First-principles data

Task: estimate the DFT-r2SCAN result for Al replacing vanadium (Al_V) in VInO4 [No. 63] (1/6 substitution) (remark: doubtful: two programs disagree under PBEsol).
Answer: ΔE_sub 3.79 eV

Task: estimate the HSEsol result for the (110) surface of cotunnite (PbCl2) [Pnma] (5.4 Å film).
Answer: calculated VBM–CBM gap 4.63 eV
Experimentally, bulk PbCl2 (orthorhombic, Pnma) has a band gap of 4.86 eV (5 K, from n=1 and n=2 excitons, assumed hydrogenic, exciton series).

Task: estimate the DFT-HSE06 result for Bi replacing Si (Bi_Si) in CuBa2Si2O7 [No. 113] (1/8 substitution).
Answer: calculated energy separation between the highest filled and lowest empty states 2.026 eV, net spin magnetic moment per cell 5 μ_B and maximum local spin moment 0.783 μ_B

Task: estimate the DFT-HSE06 result for neutral antisite Li on the Pb sublattice (Li_Pb) (site 1 of 2) in Pb2FeLiO6 [No. 146] (supercell size: 40 atoms, reference: pure elements) (remark: doubtful: it includes the strain energy of another functional's geometry).
Answer: formation energy E_f 4.10 eV

Task: estimate the MACE-MPA-0 (machine-learned potential) result for Ag4LaBa3 [No. 123].
Answer: formation energy from the elements -0.25 eV per atom

Task: estimate the DFT-HSE06 result for GaAg2SrSi [No. 107].
Answer: calculated VBM–CBM gap 0.00 eV

Task: estimate the DFT-r2SCAN result for the (010) facet of RbO2F2 [No. 12] (4.4-Å-thick slab) (remark: doubtful: the cells may differ in a second way, such as a distortion that only some of them made, so their differences needn't come from the stated change).
Answer: work function Φ 5.88 eV

Q: What does DFT-PBEsol give for Sb replacing Si (Sb_Si) (site 2 of 4) in Mo3Si4C7 [No. 160] (with 8.33% antimony)?
A: The N(E) within ~0.4 eV of EF is 0.360 states/eV per atom.

Q: What does MS-PBEl give for a neutral Ag vacancy in Pd5AuAg2 [Pbam] (32-atom cell, from the pure elements) (remark: doubtful: it includes the strain energy of another functional's geometry)?
A: The formation energy E_f is 1.56 eV.

Task: estimate the DFT-PBEsol result for GaZn2AgO4 [No. 121].
Answer: frequency of the lowest Γ-point optical mode (negative values denote imaginary frequencies) 56.14 cm-1

Task: estimate the PET-OMAD-S (machine-learned potential) result for neutral antisite Si on the Ge sublattice (Si_Ge) (next to 4 Ge) in Ge3Si2 [No. 141] (in the germanium-rich limit, using a cell of 30 atoms).
Answer: formation energy E_f -0.02 eV

Task: estimate the DFT-PBEsol result for Zr4Co5RhNi6 [Fmmm].
Answer: V/N 12.8 Å³/atom

Task: estimate the DFT-r2SCAN result for neutral interstitial C (C_i) in WTa7C4 [No. 6] (supercell size: 24 atoms, reference: pure elements).
Answer: formation energy E_f -0.11 eV

Q: What does DFT-r2SCAN give for a neutral vacancy on the Pd sublattice (V_Pd) (site 1 of 3) in CuAu2Pd5 [No. 55] (supercell of 32 atoms)?
A: The N(E) within ~0.4 eV of EF is 1.021 states/eV per atom.

Q: What does DFT-r2SCAN give for the (101) facet of Cu2Ba3O6 [No. 139] (11.5-Å-thick slab)?
A: The N(E) within ~0.2 eV of EF is 0.655 states/eV per atom.

Task: estimate the DFT (LDA) result for the (001) facet of K2NiF4-type CoK2F4 (19.6-Å-thick slab).
Answer: calculated VBM–CBM gap 0.00 eV

Task: estimate the DFT-PBEsol result for a neutral vacancy on the O sublattice (V_O) in ZnBa2O2Cl2 [No. 12] (supercell size: 28 atoms, reference: pure elements).
Answer: formation energy E_f 4.36 eV

Q: What does DFT-PBEsol give for the (111) facet of WCs2Br6 [No. 225] (6.1-Å-thick slab)?
A: The N(E) within ~0.2 eV of EF is 1.388 states/eV per atom.

Q: What does DFT-HSE06 give for neutral Cu at an interstitial site (Cu_i) in TlBaO6I [No. 149] (supercell of 27 atoms)?
A: The net spin magnetic moment per cell is 1 μ_B and the maximum local spin moment is 0.743 μ_B.

Task: estimate the DFT-PBEsol result for a neutral vacancy on the S sublattice (V_S) (next to 1 Re and 2 Ta) in a sheet of ReMoTaS6 (supercell size: 27 atoms, reference: pure elements).
Answer: formation energy E_f 2.79 eV

Q: What does MS-B86bl give for the (100) facet of NiSc3C4 [No. 71] (8.5-Å-thick slab) (remark: doubtful: it includes the strain energy of another functional's geometry)?
A: The γ_surf is 2.11 J m⁻².

Task: estimate the DFT-r2SCAN result for the (110) facet of Cu5Ag [No. 38] (4.4-Å-thick slab).
Answer: γ_surf 1.51 J m⁻²

Q: What does OFR2 give for Y2ZrRh3 [P-3m1]?
A: The N(E) within ~0.4 eV of EF is 0.618 states/eV per atom.

Task: estimate the PBEsol+DMFT result for a neutral vacancy on the Co sublattice (V_Co) in CoFe2Ge [No. 123] (supercell of 32 atoms).
Answer: largest lasting magnetic moment of any d shell in the paramagnetic regime 1.737 μ_B and instantaneous d-shell moment (maximum over sites) 2.284 μ_B